clean InN(101̄0) surface, reaction NH3(g) → NH2* + H* (dissociative adsorption; NH2 goes to the In atom and H to the N atom) at two top atoms that face each other across a trough (bare In and bare N), cell cross-section 1.61 nm² parallel to the surface
functional: r2SCAN+rVV10
Bader partial charge of the reacting indium atom at the transition state: 1.56 e
Bader partial charge of the reacting hydrogen atom at the transition state: 0.50 e

otherwise adsorbate-free InAs(110) surface, reaction AsH3(g) + CH3* → AsH2* + CH4(g) (exchange with a surface group; the molecule's H atom bonds to the surface group's C atom, and the rest of the molecule stays on the surface) at a surface In atom, neighbouring As site occupied by H, cell area 1.57 nm²
functional: r2SCAN+rVV10
Bader partial charge of the reacting indium atom at the transition state: 0.94 e
Bader partial charge of the reacting carbon atom at the transition state: -0.42 e
Bader partial charge of the reacting arsenic atom at the transition state: 0.32 e
Bader partial charge of the reacting hydrogen atom at the transition state: 0.15 e

bare InP(110), etch step Br2(g) → Br (on 1 In) + Br (on 1 P) (Br2 breaking its Br-Br bond), 1.47 nm² cell
functional: r2SCAN+rVV10
remark: the saddle may be that of another motion
atomic charge of the reacting In atom at the transition state from Bader analysis: 0.95 e